When a Zr-on-Al substitution in Os-Al compound OsAl [Pm-3m, #221] is calculated with r2SCAN (remark: not checked against measurements), the defect formation energy of dissolved Zr, chemical potentials fixed by bulk Zr and bulk Al is -0.08 eV.
We ran BEEF-vdW on rescaled rev-vdW-DF2 geometries on Sb in place of one Ti atom 2.8 Å below the Si/Ti-terminated C54-TiSi2(131) surface (axes a < b < c, Sb relaxes off the site) (remark: the same calculation in rev-vdW-DF2 missed its lab check on pure metals; a host atom moved far off its site) and found that its substitutional impurity formation energy (μ_Sb set by gaseous SbH3 minus 3/2 H2, μ_Ti by bulk solid Ti) is 3.37 eV and its E_seg (vs. equivalent site 4.6 Å deep, negative when this site is preferred) is 0.00 eV.
When the complex formed by a W-on-Hf substitution and a H interstitial defect in monoclinic HfO2 (spin state with total moment 0 μB for defect charge +3 and 1 μB for defect charge +2) is calculated with DD-r2SCAN (remark: the pair isn't bound at some charges; the host also self-traps holes; such values missed their lab check), the Eem for hole capture at q = +2 (vertical, if radiative) is 2.01 eV and the vertical valence-band-to-defect transition energy, initial charge +3 is 3.92 eV.
When a Li interstitial defect in Bi3SbTe6 [R-3m, #166] (ordered alloy) is calculated with DD-RSH-CAM (remark: a lower state may be missing; this method missed its lab check), the most positive thermodynamically stable charge state is 1 e and the lowest thermodynamically stable charge state is 0.00 e.